Simulation summary

Task: estimate the DFT (LDA) result for AgSb (P4/mmm) (remark: doubtful: the cell and its end members may not have kept one structure).
Answer: enthalpy of mixing ΔH$_{mix}$ with respect to pure Fm$\bar{3}$m silver and Fm$\bar{3}$m antimony 44.62 meV/atom